{"compound": "single F-for-O substitution in a low-density model of amorphous InGaZnO4 at 4.75 g/cm³", "system": "charge -1, as a fluoride ion, with two electrons trapped near it, with F bonded to Ga at 1.86 Å, Zn at 2.15 Å", "method": "r2SCAN meta-GGA", "remark": "a learned potential made the glass; in a larger cell the conduction band may take its electrons", "largest harmonic vibrational wavenumber with only the defect atoms free to move [cm^-1]": 479, "QTAIM charge of that F atom [e]": -0.80}